At the PBEsol level, Pd substituting for Au in Au2Zn3 (P-3m1) (1 in 18) shows a near-Fermi-level density of states (DOS, window half-width ≈ 0.4 eV) of 0.339 states/eV per atom.

At the r2SCAN+D4 level, ordered Ga0.75Al0.25P0.25As0.75 (P3m1, no. 156) shows a mean atomic volume of 21.9 A^3/atom.

According to r2SCAN+D3(BJ), Cd2In2O5 (R3m, no. 160) (remark: doubtful: it includes the strain energy of another functional's geometry) has a ΔH_f of -1.52 eV atom⁻¹.

At the PBEsol level, CoCu2Sc3 (Cmmm, no. 65) shows a lattice parameter a of 4.522 Å, a b lattice parameter of 13.44 Å and a c of 3.132 Å.

At the HSE06 level, a Cu dopant on a Hf site in Hf2S (P6_3/mmc, no. 194) (1 in 16) shows a near-Fermi-level density of states (DOS, window half-width ≈ 0.4 eV) of 0.191 states/eV per atom.

At the r²SCAN level, Cl2Cu3Se2 (I2_13, no. 199) shows a lattice parameter a of 8.520 Å, a density of 4.505 g/cc, an average nearest-neighbor distance of 2.301 Å and a Se–neighbour distance averaged over the 3 closest atoms of 2.285 Å.

At the PBEsol+SOC level, AgBaSn (P4/nmm, no. 129) shows a frequency of the lowest Γ-point optical mode (negative values denote imaginary frequencies) of 35.24 cm⁻¹.

According to r²SCAN, a Ni dopant on a Pt site in PtRh7 (Fm-3m, no. 225) (1 in 4) has a substitution energy E_sub of 0.41 eV.

According to SevenNet-l3i5 (machine-learned potential), a neutral O vacancy (site 3 of 4) in IKO3 (R3, no. 146) (40-atom cell, from the pure elements) has a ΔE_f of 1.64 eV.

According to HSE06, Al substituting for Ni in MgNiSi3 (C2/m) (1 in 10) has a near-Fermi-level density of states (DOS, window half-width ≈ 0.4 eV) of 0.200 states/eV per atom.

According to MS-B86bl, the Au2Sb2Sn (0001) surface (R-3m, no. 166) (8.0 Å film) has a work function of 4.24 eV.

At the SevenNet-l3i5 (machine-learned potential) level, a Zn dopant on a Pd site (site 2 of 3) in Hf3Pd5 (P4/mmm, no. 123) (1 in 20) shows a substitution energy E_sub of 0.70 eV.